First-principles data

formula; symmetry; system; functional; remark; result
amorphous mixed oxide of indium, gallium and zinc in the atomic proportions 1:4:1; -; 12 In atoms, defect-free, melt-quenched sample 6; HSE06 on r²SCAN geometries; "such values missed their lab check, which had only other elements; a learned potential made the glass"; "mean size of the quadrupole coupling C_Q of ¹¹⁵In (over all) 188 MHz; mean size of the quadrupole coupling C_Q of ¹¹⁵In (over the 6 bonded to 5 O) 198 MHz; mean size of the quadrupole coupling C_Q of ¹¹⁵In (over the 4 bonded to 6 O) 170 MHz"
cubic nickel disilicide; #225; Sb_Si center, chemical potentials bounded by the elemental phases or spontaneous vacancy formation, competing compounds not considered; PBEsol on r²SCAN geometries; not checked against measurements; "solution energy (Ni-rich, Sb from bulk Sb) 1.26 eV; solution energy (Si-rich, Sb from bulk Sb) 1.94 eV"